DFT results

Formula & Symmetry & System & Method & Relative volume change [%] \\
\hline
In₂Al₅P₃As₄ & R3m & at 2 GPa & r2SCAN & -2.476 \\
Ba₃ZnAs₂O & P4/mmm & at 1 GPa & r2SCAN & -2.799 \\